Calculated properties

## Hf4In3 (P6/mmm)
r2SCAN results
shear modulus: 79.8 GPa
Young's modulus: 194 GPa
Poisson ratio: 0.21
density: 11.7 g/cm³
hydrostatic bulk modulus: 112 GPa
universal anisotropy index: 0.03

## lithium hexatitanate (Li2Ti6O13) (C2/m, #12)
r2SCAN results
distance to the next valence band: 0.00 eV

## LiY(CO3)2 (C2/c)
r2SCAN results
formation energy: -2.3 eV/atom

## NaPaGeO5 (C2/c, #15)
r2SCAN results
electron mass (along c): 25 m_e

## C6H8FeN4O3 (P-1, #2)
r²SCAN+rVV10 shifted to the HSE06 gap results
refractive index at long wavelengths: 1.97
electronic permittivity: 3.88
refractive index at 589 nm: 2.08
birefringence at long wavelengths: 0.506
birefringence at 589 nm: 0.639
Abbe number: 11

## V4MoMn5 (P4/mmm, #123)
r2SCAN results
reflectance (450 nm): 48 %
reflectance (550 nm): 47 %
reflectance (633 nm): 49 %
reflectance (650 nm): 49 %

## NaPuMoO4(SeO4) (I-4, #82)
HSE06 results
computed least direct gap: 2.67 eV

## Rh5B4 (P63/mmc, #194)
r2SCAN results
interband ε2 (3 eV): 16
interband ε2 (5 eV): 10

## Mn2PtSe6 (C2/m, #12)
r²SCAN+rVV10 results
electrons per atom (filled shells, Mn 3d): 5.3
band centre from the valence band top (filled shells, Mn 3d): -3.68 eV
electrons per atom (filled shells, Pt 5d): 8.4
band centre from the valence band top (filled shells, Pt 5d): -4.27 eV
electrons per atom (filled shells, Se 4p): 4.4
band centre from the valence band top (filled shells, Se 4p): -3.28 eV

## Mo8Fe (I4/mmm, #139)
r2SCAN results
bulk modulus: 254 GPa

## SrCo2(PO4)2·2H2O (C2/m, #12)
r²SCAN+U results
electron mass (along c): 44 m_e

## HfZr3C3N (R3m)
r2SCAN results
elastic constant (C11): 491 GPa
elastic constant (C12): 117 GPa
elastic constant (C13): 120 GPa
elastic constant (C33): 479 GPa
elastic constant (C44): 188 GPa
elastic constant (C14): -2.9 GPa